gas-phase reaction Co(acac)2 → Co(acac)(CH3) + CH3C(O)CHCO, acac: acetylacetonate by PBE0-D3(BJ) (remark: the same calculation in ωB97M-V missed its lab check on main-group barriers; the saddle lies below the separated products; a bond opens before this saddle, over an unknown barrier) → activation enthalpy of an individual reaction step at 298 K 253.2 kJ/mol, activation entropy at 298 K and 1 bar (one step) 26 J/(mol K)
oxidative addition reaction Ir(acac)(CO)2 + SiH4 → IrH(SiH3)(acac)(CO)2 in the gas phase, acac: acetylacetonate by PW6B95-D3(BJ)//ωB97X-D3(BJ) (remark: the same calculation in ωB97M-V missed its lab check on activation energies) → activation enthalpy at 298 K relative to the separated reactants on the singlet surface 62.7 kJ/mol
gas-phase reaction MoO2Br2 + SiH3NHSiH3 → MoO2(N(SiH3)2)Br + HBr, second reactant: a molecular model of an imide bridge; surface modeled: silicon nitride by ωB97M-V//ωB97X-D3(BJ) (remark: not checked against measurements) → activation enthalpy at 298 K relative to the separated reactants on the singlet surface 67.2 kJ/mol
the gas-phase reaction Ru(MeCp)(dmpd) + NH3 → Ru(MeCp)(NH2) + Hdmpd, dmpd: 2,4-dimethylpentadienyl by ωB97M-V//PBE0-D3(BJ) (remark: not checked against measurements; the saddle lies below the separated products; the barrier from the reactants' complex may be much higher) → HTS − ΣH(separated reactants) at 298 K, one step 107.4 kJ/mol, single-step Gibbs energy of the transition state relative to separated reactants at 298 K and 1 bar 157 kJ/mol, single-step Gibbs energy of the transition state relative to separated reactants at 500 K and 1 bar 191 kJ/mol, single-step Gibbs energy of the transition state relative to separated reactants at 700 K and 1 bar 224 kJ/mol
the gas-phase reaction Ir(MeCp)(chd) + HF → IrF(chd) + MeCpH, chd: 1,3-cyclohexadiene by r2SCAN-D4//PBE0-D3(BJ) (remark: not checked against measurements; the saddle lies below the separated products; the barrier from the reactants' complex may be much higher) → HTS − ΣH(separated reactants) at 298 K, one step 97.4 kJ/mol
gas-phase reaction InH2(SiH3) → InH + SiH4 by r2SCAN-D4//PBE0-D3(BJ) (remark: not checked against measurements) → single-step barrier height in enthalpy at 298 K 128.1 kJ/mol
the gas-phase silylation NiCp2 + SiH4 → Ni(SiH3)Cp + CpH by r2SCAN-D4//ωB97X-D3(BJ) (remark: not checked against measurements; the saddle lies below the separated products) → ΔH‡(298 K) relative to separated reactants on the triplet surface 136.4 kJ/mol
gas-phase reaction HfBr4 + NH3 → HfBr3(NH2) + HBr by ωB97M-V//PBE0-D3(BJ) (remark: not checked against measurements; the barrier from the reactants' complex may be much higher) → HTS − ΣH(separated reactants) at 298 K, one step 73.3 kJ/mol, single-step Gibbs energy of the transition state relative to separated reactants at 298 K and 1 bar 112 kJ/mol, single-step Gibbs energy of the transition state relative to separated reactants at 500 K and 1 bar 140 kJ/mol, single-step Gibbs energy of the transition state relative to separated reactants at 700 K and 1 bar 166 kJ/mol
gas-phase reaction SiCl3(NHiPr) → SiCl3(NH2) + propene by ωB97M(2)//PBE0-D3(BJ) (remark: not checked against measurements) → single-step barrier height in enthalpy at 298 K 299.4 kJ/mol
gas-phase reaction MoO2Cl2 + NH3 → MoO2Cl(NH2) + HCl by r2SCAN-D4//PBE0-D3(BJ) (remark: not checked against measurements; the barrier from the reactants' complex may be much higher) → HTS − ΣH(separated reactants) at 298 K, one step 59.6 kJ/mol
gas-phase reaction SiHMe(OEt)2 → Si(OEt)2 + CH4 by r2SCAN-D4//PBE0-D3(BJ) (remark: the same calculation in ωB97M-V missed its lab check) → single-step barrier height in enthalpy at 298 K 334.8 kJ/mol
gas-phase reaction GeMe3(O2CH) → GeHMe3 + CO2 by ωB97M(2)//PBE0-D3(BJ) (remark: not checked against measurements) → single-step barrier height in enthalpy at 298 K 203.9 kJ/mol
gas-phase reaction IrI3 + NH3 → IrI2(NH2) + HI by PBE0-D3(BJ) (remark: not checked against measurements; the saddle lies below the separated products; a ground state's spin is unsure; the products need a change of spin; the barrier from the reactants' complex may be much higher) → HTS − ΣH(separated reactants) at 298 K, one step 49.0 kJ/mol, entropic term ΔS‡ of the one-step barrier at 298 K and 1 bar, measured from separated reactants -147 J/(mol K)
gas-phase reaction Rh(EtCp)(chd) → Rh(cyclo[CH2CHCHCHCHCH]) + EtCpH, EtCpH: 1-ethylcyclopentadiene, chd: 1,3-cyclohexadiene by r2SCAN-D4//PBE0-D3(BJ) (remark: the same calculation in ωB97M-V missed its lab check on main-group barriers; the saddle lies below the separated products) → activation enthalpy of an individual reaction step at 298 K 260.8 kJ/mol
the gas-phase reaction Y(OtBu)3 + NH3 → Y(NH2)(OtBu)2 + tBuOH by r2SCAN-D4//PBE0-D3(BJ) (remark: not checked against measurements; the saddle lies below the separated products; the reactants first form a complex; the barrier from the reactants' complex may be much higher) → HTS − ΣH(separated reactants) at 298 K, one step -37.8 kJ/mol
gas-phase protolysis Ir(Me-amd)(CO)2 + N2H4 → Ir(NH2NH)(CO)2 + HMe-amd, HMe-amd: N,N'-dimethylacetamidine, Me-amd: N,N'-dimethylacetamidinate by ωB97M-V//ωB97X-D3(BJ) (remark: this method missed its lab check on activation energies; the saddle lies below the separated products) → activation enthalpy at 298 K relative to the separated reactants on the singlet surface -17.5 kJ/mol
gas-phase reaction IrCl3 + H2 → IrHCl2 + HCl by CCSD(T)//ωB97M-V (remark: not checked against measurements; the program warned about an electronic state; oxidative addition wasn't searched) → HTS − ΣH(separated reactants) at 298 K, one step 16.9 kJ/mol
gas-phase reaction Hf(N(CH3)2)4 → Hf(CH3NCH2)(N(CH3)2)2 + HN(CH3)2 by ωB97M(2)//PBE0-D3(BJ) (remark: the same calculation in ωB97M-V missed its lab check on main-group barriers; the saddle lies below the separated products) → activation enthalpy of an individual reaction step at 298 K 157.1 kJ/mol
gas-phase reaction SiBr3N(CH3)2 → CH3NCH2 + SiHBr3 by ωB97M(2)//PBE0-D3(BJ) (remark: the same calculation in ωB97M-V missed its lab check on main-group barriers) → activation enthalpy of an individual reaction step at 298 K 313.6 kJ/mol
the gas-phase reaction SiH3(OiPr) → SiH4 + Me2CO by ωB97M-V//PBE0-D3(BJ) (remark: not checked against measurements) → single-step barrier height in enthalpy at 298 K 277.3 kJ/mol, one-step activation free energy at 298 K and 1 bar 283 kJ/mol, one-step activation free energy at 500 K and 1 bar 285 kJ/mol, one-step activation free energy at 700 K and 1 bar 288 kJ/mol
the gas-phase reaction SiH(CH3)3 → Si(CH3)2 + CH4 by r2SCAN+rVV10//PBE0-D3(BJ) (remark: the same calculation in ωB97M-V missed its lab check on main-group barriers) → activation enthalpy of an individual reaction step at 298 K 298.9 kJ/mol
the gas-phase reaction Al(CH3CH(CH3)O)(CH3)2 → Al(CH3)3 + CH3CHO by optB88-vdW//PBE0-D3(BJ) (remark: the same calculation in ωB97M-V missed its lab check on main-group barriers; the saddle lies below the separated products) → activation enthalpy of an individual reaction step at 298 K 141.7 kJ/mol
gas-phase reaction B(NEtMe)3 + H2O → B(NEtMe)2(OH) + HNEtMe by CCSD(T)//PBE0-D3(BJ) (remark: not checked against measurements; the barrier from the reactants' complex may be much higher) → HTS − ΣH(separated reactants) at 298 K, one step 103.0 kJ/mol
the gas-phase reaction Ge(OEt)4 + HF → GeF(OEt)3 + EtOH by r2SCAN-D4//PBE0-D3(BJ) (remark: not checked against measurements; the barrier from the reactants' complex may be much higher) → HTS − ΣH(separated reactants) at 298 K, one step 7.5 kJ/mol
gas-phase reaction SiCl(CH3)3 + Si(O)(OSiH3)3 → SiCl(CH2)(CH3)2 + Si(OH)(OSiH3)3, second reactant: a molecular model of a non-bridging oxygen, which is an Si-O radical; surface modeled: silica by ωB97M-V//ωB97X-D3(BJ) (remark: not checked against measurements) → ΔH‡(298 K) relative to separated reactants on the doublet surface -16.3 kJ/mol
gas-phase reaction Al(CH3CH(CH2)CH3)2(EtCp) → Al(CH3CH(CH2)CH3)(EtCp)(CH3) + CH3CHCH2 by rev-vdW-DF2//PBE0-D3(BJ) (remark: the same calculation in ωB97M-V missed its lab check on main-group barriers; a bond opens before this saddle, over an unknown barrier) → activation enthalpy of an individual reaction step at 298 K 154.1 kJ/mol
gas-phase ligand-exchange reaction Ir(CH2CHCH2)(CO)3 + SiH2Cl2 → IrCl(CO)3 + SiH2ClCH2CHCH2 by PBE0-D3(BJ)//ωB97X-D3(BJ) (remark: not checked against measurements; part of the path wasn't followed, so the barrier may be higher) → activation enthalpy at 298 K relative to the separated reactants on the singlet surface 105.0 kJ/mol
homogeneous gas reaction VOCl3 + SiH2 → VO(SiH2Cl)Cl2 (bond insertion) by r2SCAN-D4//ωB97X-D3(BJ) (remark: the same calculation in ωB97M-V missed its lab check on activation energies) → activation enthalpy at 298 K relative to the separated reactants on the singlet surface -45.3 kJ/mol
gas-phase reaction Si(nBu)Cl3 → SiHCl3 + C4H8, C4H8: 1-butene by PBE0-D3(BJ) (remark: not checked against measurements) → single-step barrier height in enthalpy at 298 K 306.8 kJ/mol, entropy of activation at 298 K and 1 bar (one step) -4 J/(mol K)
gas-phase ligand-exchange reaction WF6 + Si2H6 → WHF5 + SiH3SiH2F by r2SCAN-D4//ωB97X-D3(BJ) (remark: not checked against measurements) → activation enthalpy at 298 K relative to the separated reactants on the singlet surface 108.2 kJ/mol
the gas-phase reaction HfI4 + H2O → HfI3(OH) + HI by ωB97M-V//PBE0-D3(BJ) (remark: not checked against measurements; the barrier from the reactants' complex may be much higher) → HTS − ΣH(separated reactants) at 298 K, one step 16.3 kJ/mol, single-step Gibbs energy of the transition state relative to separated reactants at 298 K and 1 bar 55 kJ/mol, single-step Gibbs energy of the transition state relative to separated reactants at 500 K and 1 bar 82 kJ/mol, single-step Gibbs energy of the transition state relative to separated reactants at 700 K and 1 bar 108 kJ/mol
the gas-phase reaction TiH(OiPr)3 → Ti(OiPr)2 + iPrOH by ωB97M(2)//PBE0-D3(BJ) (remark: not checked against measurements; the saddle lies below the separated products; the program warned about an electronic state; the products need a change of spin) → single-step barrier height in enthalpy at 298 K 240.6 kJ/mol